{"compound": "GaSbO3", "space_group": "Pcca", "method": "DFT-HSE06", "calculated band gap Eg [eV]": 2.71}
{"compound": "GaNaS2", "space_group": "I-42d", "method": "DFT-HSE06", "calculated band gap Eg [eV]": 3.81}
{"compound": "HfSiO4", "space_group": "I4_1/amd", "method": "HSE06 with spin-orbit coupling", "calculated band gap Eg [eV]": 7.24, "expt.": "HfSiO4 (amorphous): band gap 6.0 eV"}
{"compound": "MnNaRb2F6", "space_group": "I4/mmm", "method": "DFT-HSE06", "calculated band gap Eg [eV]": 3.56}
{"compound": "HfZnN2", "space_group": "P3m1", "method": "DFT-HSE06", "calculated band gap Eg [eV]": 3.36}
{"compound": "Cu2GeTe2Se", "space_group": "Cmc2_1", "method": "HSE06+D3", "calculated band gap Eg [eV]": 0.60}
{"compound": "YbSe2", "space_group": "I4/mcm", "method": "DFT-HSE06", "calculated band gap Eg [eV]": 0.52}
{"compound": "defect chalcopyrite Ga2ZnTe4", "method": "DFT-HSE06", "calculated band gap Eg [eV]": 1.80, "expt.": "band gap 1.35 eV (defect chalcopyrite, 298 K)"}